Computed values

| crystal | space group | system | functional | result |
|---|---|---|---|---|
| Au₂GaGe₃As (001) | Fmm2, #42 | - | RPA, on RPBE's structures | ΔE_ads of OH at the RPA level 1.12 eV |
| Zr₂TiPb₂C₂ (0001) | R3̄m, #166 | sites: 1 | RPA, on RPBE's structures | ΔE_ads of OH at the RPA level 0.63 eV |
| Ag3Au5In | C2/m | (001) surface, sites: 1 | RPA, on RPBE's structures | ΔE_ads of OH at the RPA level 0.54 eV |
| PdAs2 | Pa-3 | (100) surface | RPA, on RPBE's structures | ΔE_ads of OH at the RPA level 0.18 eV |
| Rh₃Te₈ (101̄1) | R3̄, #148 | - | RPA, on RPBE's structures | ΔE_ads of OH at the RPA level 0.60 eV; oxygen adsorption energy in the random phase approximation 1.80 eV; RPA relative adsorption energy E_ad(O) − E_ad(OH) 1.20 eV |
| Pd7SbAs2 | I4/mmm | (001) surface | RPA, on RPBE's structures | ΔE_ads of OH at the RPA level 0.67 eV; oxygen adsorption energy in the random phase approximation 1.51 eV; RPA relative adsorption energy E_ad(O) − E_ad(OH) 0.84 eV |